Calculated properties

Calculations on YScTa2O8 [P2] with r2SCAN+rVV10 yield a theoretical E_gap of 4.67 eV.